Computed values

Within DFT (PBEsol), Al₃PtRu₄Ti₂ (R3m) is found to have an elastic constant C33 of 379.5 GPa, an elastic constant C44 of 117.6 GPa, an isotropic Poisson ratio (VRH) of 0.278, a longitudinal wave velocity of the polycrystalline aggregate of 6.412 km/s, an aggregate shear-wave velocity VS of 3.556 km/s and a Debye temperature derived from elastic moduli of 493.0 K.